DFT results

180° domain wall parallel to (10-10) in GaN (wurtzite, P6_3mc), the zigzag inversion boundary IDB*, at +4% biaxial strain across the polar axis by HSE06 on r2SCAN+rVV10 geometries (remark: not checked against measurements) -> domain wall energy per unit area 245.6 mJ/m², domain-wall migration barrier per unit area 417.6 mJ/m²
180° domain wall parallel to (10-10) in MgSe (wurtzite, P6_3mc), the zigzag inversion boundary IDB* by r2SCAN+rVV10 (remark: not checked against measurements) -> domain wall energy per unit area 82.7 mJ/m², domain-wall migration barrier per unit area 179.3 mJ/m², critical field for barrierless motion of the entire domain wall at 0 K 21 MV/cm, ΔP between the adjacent domains 101.0 μC/cm²